{"formula": "CaAuIn (100) surface", "sg": "Pnma, No. 62", "case": "film 3.6 angstroms in thickness", "xc": "HSE", "remark": "doubtful: it includes the strain energy of another functional's geometry", "surface energy [J/m2]": 0.79}
{"formula": "La2AsSe (110) surface", "sg": "P4/mmm, No. 123", "case": "film 15.2 angstroms in thickness", "xc": "optB88-vdW", "remark": "doubtful: it includes the strain energy of another functional's geometry", "surface energy [J/m2]": 0.72}
{"formula": "powellite (calcium molybdate)", "case": "(001)-oriented surface, film 11.3 angstroms in thickness", "xc": "LDA", "remark": "doubtful: it includes the strain energy of another functional's geometry", "surface energy [J/m2]": 0.74}
{"formula": "Heusler NbNi2Sn (110) surface", "case": "film 13.0 angstroms in thickness", "xc": "GAM", "remark": "doubtful: it includes the strain energy of another functional's geometry", "surface energy [J/m2]": 1.80}
{"formula": "Zr2AgAl2 (100) surface", "sg": "P4/mbm, No. 127", "case": "film 13.2 angstroms in thickness", "xc": "HSE", "remark": "doubtful: it includes the strain energy of another functional's geometry", "surface energy [J/m2]": 1.92}
{"formula": "Fe7Si", "sg": "I4/mmm", "case": "(100) surface, 7.9 Å film", "xc": "r²SCAN", "remark": "doubtful: it includes the strain energy of another functional's geometry", "surface energy [J/m2]": 2.32}
{"formula": "ordered Hf0.6Zr0.4C (110) surface", "sg": "I4/mmm, No. 139", "case": "film 9.3 angstroms in thickness", "xc": "vdW-DF3-opt1", "remark": "doubtful: it includes the strain energy of another functional's geometry", "surface energy [J/m2]": 2.04}
{"formula": "CsKCd2Sb2 (11-20) surface", "sg": "P-3m1, No. 164", "case": "film 4.8 angstroms in thickness", "xc": "r²SCAN", "surface energy [J/m2]": 0.33}
{"formula": "CuPtBiS3", "sg": "P212121", "case": "(001) surface, 12.5 Å film", "xc": "PET-OMat-S (machine-learned potential)", "surface energy [J/m2]": 0.24}
{"formula": "Tl2ZnF4 (100) surface", "sg": "I4/mmm, No. 139", "case": "film 6.2 angstroms in thickness", "xc": "LDA", "surface energy [J/m2]": 0.45}
{"formula": "BaZn2Sb2 (11-20) surface", "sg": "P-3m1, No. 164", "case": "film 4.5 angstroms in thickness", "xc": "HSE", "remark": "doubtful: it includes the strain energy of another functional's geometry", "surface energy [J/m2]": 0.37}
{"formula": "Ti2TaNb8 (100) surface", "sg": "C2/m, No. 12", "case": "film 11.6 angstroms in thickness", "xc": "HSE", "remark": "doubtful: it includes the strain energy of another functional's geometry", "surface energy [J/m2]": 2.31}